Calculations on C2 Hf3 Nb1 Si2 (P-3m1, No. 164) (P-3m1 ordering, 17% unlike pairs) with PBEsol yield an E_form of -0.8 eV per atom.
With rVV10, we obtain for As2 C2 F12 N2 Te4 (P21/c, No. 14) (under an applied pressure of 8 GPa) a lowest Γ-point phonon frequency excluding acoustic modes (imaginary reported as negative) of 22.37 cm^-1.